NaEuSe2O8 (P-1, No. 2) by r2SCAN => electron mass 16° off the [101] direction 24 m0, electron mass 16° off the [10−1] direction 38 m0, m_e* at 19° from the (010) plane normal 44 m0
Nb3SeBr4Cl3 (P3m1, No. 156) by r²SCAN+rVV10 => effective mass of electrons in the (001) plane 6.3 m0, electron mass parallel to the c-axis 1.7 m0
NASICON-type RbTi2P3O12 by r2SCAN => effective mass of electrons in the (001) plane 11 m0, electron mass parallel to the c-axis 8.0 m0
MgNaBO3 (C2/c, No. 15) by r2SCAN => m_e* (20° from c*) 0.38 m0, effective mass of electrons along the crystallographic b axis 0.55 m0, electron effective mass along a direction 20° from [100] 0.56 m0
AuLaBaTeSe2 (Cmcm, No. 63) by r²SCAN+rVV10 => electron effective mass m_e* along the a direction 0.50 m0, electron mass parallel to the c-axis 1.2 m0, effective mass of electrons along the crystallographic b axis 1.3 m0
TiAgTlF6 (P3, No. 143) by r2SCAN => effective mass of electrons in the (001) plane 10 m0
C12H14ClNO2S (P-1, No. 2) by r²SCAN+rVV10 => electron mass 5° off the [110] direction 2.7 m0, electron mass 16° off the [1−10] direction 12 m0, m_e* (5° from c*) 36 m0
PtCoF6 (R-3, No. 148) by r²SCAN+U => effective mass of electrons in the (001) plane 4.9 m0, electron mass parallel to the c-axis 2.5 m0
Ta2La3N5Se2 (I4/mmm, No. 139) by r2SCAN => effective mass of electrons in the (001) plane 0.14 m0
Cd3Rb2O4 (C2/c, No. 15) by r2SCAN => electron mass 2° off the [10−1] direction 0.29 m0, m_e* (21° from c*) 0.30 m0, effective mass of electrons along the crystallographic b axis 0.31 m0
HgCu2SiSe3S (Cm, No. 8) by r2SCAN => effective mass of electrons along the crystallographic b axis 0.10 m0, m_n* at 10° to the bc-plane normal 0.11 m0, electron mass 10° off the c-axis 0.14 m0
ScY3S6 (P2_1/m, No. 11) by r2SCAN => effective mass of electrons along the crystallographic b axis 0.49 m0, conduction-band effective mass normal to the (001) plane 1.1 m0, electron effective mass m_e* along the a direction 2.6 m0
LiSiB6 (Cmce) by r2SCAN => electron effective mass m_e* along the a direction 0.47 m0, effective mass of electrons along the crystallographic b axis 0.62 m0, electron mass parallel to the c-axis 0.77 m0
perovskite TiMnO3 by r²SCAN+U => electron effective mass m_e* along the a direction 1.3 m0, electron mass parallel to the c-axis 1.3 m0, effective mass of electrons along the crystallographic b axis 1.3 m0
PbBaP2O7 (Pnma, No. 62) by r2SCAN => effective mass of electrons along the crystallographic b axis 1.4 m0, electron effective mass m_e* along the a direction 1.5 m0, electron mass parallel to the c-axis 26 m0
TlFeP2O8 (C2/m, No. 12) by r²SCAN+U => m_e* (11° from c*) 0.95 m0, electron effective mass along a direction 11° from [100] 2.8 m0, effective mass of electrons along the crystallographic b axis 4.3 m0
C5H5AgN2O4 (C2/c, No. 15) by r²SCAN+rVV10 => effective mass of electrons along the crystallographic b axis 7.0 m0, electron mass 9° off the [10−1] direction 10 m0, electron mass 16° off the [101] direction 14 m0
K2Cd2SnTe4 (C2/m) by r²SCAN+rVV10 => m_e* (3° from c*) 1.2 m0, electron effective mass perpendicular to that direction 0.25 m0
TiNiLi4O6 (C2, No. 5) by r²SCAN+U => electron mass 6° off the [101] direction 1.8 m0, effective mass of electrons along the crystallographic b axis 4.6 m0, electron mass 7° off the [10−1] direction 14 m0
NaGeTaO5 (C2/c, No. 15) by r2SCAN => electron mass 10° off the c-axis 0.53 m0, effective mass of electrons along the crystallographic b axis 0.90 m0, m_n* at 10° to the bc-plane normal 1.1 m0
Na3InCr2Se6 (C2/m) by r2SCAN => electron mass 4° off the [101] direction 0.97 m0, effective mass of electrons along the crystallographic b axis 2.0 m0, electron mass 9° off the [10−1] direction 2.6 m0
K4Au6S5 (P-62c) by r²SCAN+rVV10 => effective mass of electrons in the (001) plane 0.46 m0, electron mass parallel to the c-axis 0.20 m0
CdSeHBr (C2/m, No. 12) by r²SCAN+rVV10 => effective mass of electrons along the crystallographic b axis 0.22 m0, m_e* (3° from c*) 0.27 m0, electron effective mass along a direction 3° from [100] 0.56 m0
SnZnAsP (I2_12_12_1, No. 24) by r2SCAN => effective mass of electrons along the crystallographic b axis 0.066 m0, electron effective mass m_e* along the a direction 0.067 m0, electron mass parallel to the c-axis 0.072 m0